Computed values

When perovskite SrTiO3 with 5 Sn for Ti in 8 formula units (one quasi-random cell, stress-free, space group P1) is calculated with r²SCAN+rVV10 (remark: not checked against measurements; its symmetry isn't settled), the O weight at the valence band maximum (VBM) is 0.97, the fraction of Ti character at the bottom of the conduction band is 0.87 and the fraction of O character at the bottom of the conduction band is 0.10.